Simulation summary

We ran optB88-vdW//r2SCAN+rVV10 on the reaction O-[C3H9Si]* + ZrCp(NMe2)3 → O-Zr(C5H5)(NMe2)2* + [C3H9Si]NMe2 (ZrCp(NMe2)3 = (cyclopentadienyl)tris(dimethylamido)zirconium) at a full inhibitor layer of (dimethylamino)trimethylsilane (bound by SiMe3(NMe2) + H* → SiC3H9* + C2H7N; 2.5 per nm²) on a-HfO2 (6.7 OH/nm²) (A = 1.19 nm² per cell) (remark: not checked against measurements; a higher saddle may lie on the way; from a constrained structure, not a true saddle; one patch of a glass that a learned potential made) and found that its TS energy relative to separated reactants is 1.72 eV and its reaction barrier from the adsorbed state is 2.81 eV. When WOCl4 adsorbed on a full inhibitor layer of butanethiol (bound by BuSH → C4H9S* + ½ H2; 6.1 per nm²) on bare W(110) surface (A = 1.48 nm² per cell) is calculated with optB88-vdW//r2SCAN+rVV10 (remark: not checked against measurements; the adsorbed precursor is ionized, so this holds only at about one per cell), the non-dissociative adsorption energy (negative if bound) is -1.45 eV. When methoxo(methyl)bis(methylcyclopentadienyl)hafnium adsorbed on OH-terminated α-cristobalite SiO2(101) (single silanols, 4.9 OH/nm²) (A = 1.63 nm² per cell) is calculated with rev-vdW-DF2//r2SCAN+rVV10 (remark: not checked against measurements), the non-dissociative adsorption energy (negative if bound) is -1.00 eV. We ran r2SCAN+rVV10 on the reaction Co(CO)3(NO) → O* + C3CoNO3* at a full inhibitor layer of butanethiol (bound by BuSH → C4H9S* + ½ H2; 5.6 per nm²) on clean TiN(100) (A = 1.78 nm² per cell) (remark: an unconfirmed saddle; the inhibitors move aside, over an unknown barrier; the reference layer relaxed to a lower form) and found that its Bader partial charge on the reacting N atom in the transition-state structure is -0.84 e and its Bader partial charge on the reacting O atom in the transition-state structure is -0.87 e. When the reaction [C8H17S]* + Ru(EtCp)2 → EtCp* + [C8H17S]Ru(EtCp) (Ru(EtCp)2 = bis(ethylcyclopentadienyl)ruthenium) at a full inhibitor layer of 1-octanethiol (bound by OctSH → C8H17S* + ½ H2; 5.7 per nm²), less one molecule per cell, on bare Ru(0001) (1.57 nm² cell, gas at 10 Pa) is calculated with transition-state theory on optB88-vdW//r2SCAN+rVV10 (remark: not checked against measurements; a higher saddle may lie on the way; an inhibitor lifts off the surface, over an unknown barrier; from a constrained structure, not a true saddle; includes a rearrangement of the surface; the reference layer relaxed to a lower form; the top may be a constrained point on the way into the layer; with estimated vibrations), the log10 of the net rate per site in s⁻¹ at 150 °C, ignoring competing reactions is -30.2, the log10 of the net rate per site in s⁻¹ at 250 °C, ignoring competing reactions is -25.0 and the log10 of the net rate per site in s⁻¹ at 350 °C, ignoring competing reactions is -21.4. When HfCl4 adsorbed on a full inhibitor layer of 1,2-ethanedithiol (bound by ethanedithiol → C2H5S2* + ½ H2; 6.1 per nm²), less one molecule per cell, on bare Cu(111) (1.48 nm² cell) is calculated with transition-state theory on rev-vdW-DF2//r2SCAN+rVV10 (remark: not checked against measurements; the reference layer relaxed to a lower form; with estimated vibrations), the Arrhenius activation energy Ea,des for desorption of the intact molecule, T = 250 °C is 1.04 eV, the log10(k_des/s⁻¹) for molecular desorption at 150 °C is 4.4, the log10(k_des/s⁻¹) for molecular desorption at 250 °C is 6.8 and the log10(k_des/s⁻¹) for molecular desorption at 350 °C is 8.4. We ran r2SCAN+rVV10 on the reaction [C2H3O2]* + Ru(tmm)(CO)3 → [C2H3O2]Ru(tmm)(CO)2* + CO (Ru(tmm)(CO)3 = tricarbonyl(trimethylenemethane)ruthenium) at a full inhibitor layer of acetic acid (bound by AcOH → C2H3O2* + ½ H2; 7.2 per nm²), less one molecule per cell, on bare Pt(111) surface (A = 1.67 nm² per cell) (remark: not checked against measurements; an unconfirmed saddle) and found that its TS energy relative to separated reactants is 1.63 eV. We ran r2SCAN+rVV10 on the reaction O-H* + MoO2(acac)2 → O-MoO2(acac)* + Hacac (MoO2(acac)2 = bis(acetylacetonato)dioxomolybdenum) at a full inhibitor layer of acetylacetone (enol) (bound by Hacac + OH* → C5H7O2* + H2O; 3.6 per nm²) on a-Al2O3 (7.2 OH/nm²) (A = 1.11 nm² per cell) (remark: one patch of a glass that a learned potential made; the slab has a lower form) and found that its min of the two reacting H-O distances at the TS is 0.98 angstrom, its longer of the two H-O distances involved in the reaction at the transition state is 1.74 angstrom, its d(Mo–O)_TS, shortest of 3 reacting pairs is 2.17 angstrom and its reacting molybdenum–oxygen distance at the transition state, longest of 3 is 2.86 angstrom. When MoCl5 adsorbed on a full inhibitor layer of (dimethylamino)trimethylsilane (bound by SiMe3(NMe2) + H* → SiC3H9* + C2H7N; 2.3 per nm²), less one molecule per cell, on hydroxylated rutile SnO2(110), with 4.7 terminal OH and 4.7 bridging OH per nm² (A = 1.29 nm² per cell) is calculated with transition-state theory on r2SCAN+rVV10 (remark: not checked against measurements; sensitive to the slab's thickness; with estimated vibrations), the Arrhenius activation energy Ea,des for desorption of the intact molecule, T = 400 °C is 1.42 eV, the log10 A (s⁻¹), molecular desorption, 400 °C is 17.6, the log10(k_des/s⁻¹) for molecular desorption at 250 °C is 3.8, the log10(k_des/s⁻¹) for molecular desorption at 400 °C is 6.9 and the log10(k_des/s⁻¹) for molecular desorption at 550 °C is 8.9. When Mo(CO)6 adsorbed on a full inhibitor layer of acetic acid (bound by AcOH → C2H3O* + O* + ½ H2; 3.9 per nm²), less one molecule per cell, on bare Mo(110) (1.54 nm² cell, gas at 10 Pa) is calculated with transition-state theory on rev-vdW-DF2//r2SCAN+rVV10 (remark: not checked against measurements; with estimated vibrations), the log10 of the equilibrium fractional coverage of the molecular (non-dissociated) precursor state at 250 °C, ignoring its reactions is -7.3. When the reaction Si-H* + Hf(OtBu)4 → Si-Hf(OtBu)3* + tBuOH (Hf(OtBu)4 = tetrakis(tert-butoxo)hafnium) on H-passivated 4H-SiC(0001) with one H atom per top-layer Si (cell footprint 1.56 nm², gas pressure set to 10 Pa) is calculated with transition-state theory on rev-vdW-DF2//r2SCAN+rVV10 (remark: this method missed its lab check on sticking probabilities; from a constrained structure, not a true saddle; on the hexagonally stacked one of this polytype's two terraces; with estimated vibrations), the Arrhenius Ea of the reaction from the adsorbed state at 250 °C is 2.24 eV, the log10 k_fwd (k_fwd in s⁻¹, adsorbed reactant) at 250 °C is -12.9 and the log10 of the reactive sticking coefficient at 250 °C is -26.3. When the reaction O-H* + Ru(EtCp)2 → O-Ru(EtCp)* + EtCpH (Ru(EtCp)2 = bis(ethylcyclopentadienyl)ruthenium) at a full inhibitor layer of aniline (bound by aniline + OH* → C6H6N* + H2O; 4.3 per nm²) on amorphous InGaZnO4 with 6.9 OH per nm² (1.16 nm² cell) is calculated with r2SCAN+rVV10 (remark: not checked against measurements; one patch of a glass that a learned potential made; the slab has a lower form), the reaction energy from the separated reactants to the adsorbed products is 2.98 eV and the energy of the separated products relative to the separated reactants is 2.75 eV. When the reaction O-H* + Ru(EtCp)2 → O-Ru(EtCp)* + EtCpH (Ru(EtCp)2 = bis(ethylcyclopentadienyl)ruthenium) at a full inhibitor layer of butylphosphonic acid (bound by BuPO3H2 → PC4H10O3* + H*; 2.8 per nm²), less one molecule per cell, on wurtzite CoO(0001) with 5.7 bridging OH per nm² (a model of cobalt's native oxide) (1.40 nm² cell) is calculated with r2SCAN+rVV10 (remark: an unconfirmed saddle), the Bader partial charge on the reacting C atom in the transition-state structure is -0.23 e. We ran ωB97M-V//r2SCAN+rVV10 on the reaction N-H* + Ru(tmm)(CO)3 → N-Ru(CO)3(tmm·H)* (Ru(tmm)(CO)3 = tricarbonyl(trimethylenemethane)ruthenium) on β-Si3N4(0001) with Si-H and NH surface densities of 6.0 and 6.0 nm⁻² (A = 1.50 nm² per cell) (remark: r2SCAN+rVV10 missed its lab check on barriers) and found that its reaction barrier from the adsorbed state is 2.93 eV and its TS energy relative to separated reactants is 2.34 eV.